First-principles data

Crystal, System, Theory, Remark, Binding energy relative to the free atom (positive = bound) [eV]
single magnesium adatom on the silicon (100)-(2×1) surface with one hydrogen atom bonded to every dimer atom, no reaction with the surface, DFT-PBEsol, the same calculation in r2SCAN+rVV10 missed its lab check; the intact adatom is only metastable, 0.49